DFT results

## Y3Pd4 [R-3], at 4 GPa
PBE results
volume change: -3.909 %